Computed values

isolated neutral P–W atom pair, collision: head-on, energy: CM frame, electronic state: lowest found by scalar-relativistic Hartree-Fock (remark: not checked against measurements) → distance of closest approach (at 1000 eV) 0.572 Å, distance of closest approach (at 3000 eV) 0.4026 Å
the gas-phase dissociative ionization e⁻ + ZrCl(NMe2) → Zr(NMe2) + Cl⁺ + 2 e⁻ by B2GP-PLYP-D3(BJ)//ωB97X-D3(BJ) (remark: not checked against measurements; a ground state's spin is unsure) → thermochemical threshold energy at 0 K 18.15 eV
β-Si3N4(0001) with 6.0 OH and 6.0 NH per nm², butanethiol adsorbed, 1.50 nm² cell by transition-state theory on ωB97M-V//r²SCAN+rVV10 (remark: not checked against measurements; the slab has a lower form) → Arrhenius activation energy of molecular desorption (250 °C) 0.53 eV, log10 of the rate constant of molecular desorption in s⁻¹ (150 °C) 10.6, log10 of the rate constant of molecular desorption in s⁻¹ (250 °C) 11.9, log10 of the rate constant of molecular desorption in s⁻¹ (350 °C) 12.7
free-standing (101) slab of polar orthorhombic (Pca21) Hf$_{0.5}$Zr$_{0.5}$O$_2$ with 4 cation layers, bare faces, alternately stacked Hf and Zr planes, polar direction parallel to c by one-shot HSE06 on r²SCAN+rVV10 orbitals and geometries (remark: not checked against measurements; the k-mesh can miss a band edge) → electron affinity (from the bulk band edge, polarization's positive face) 0.95 eV, electron affinity (from the bulk band edge, polarization's negative face) 1.89 eV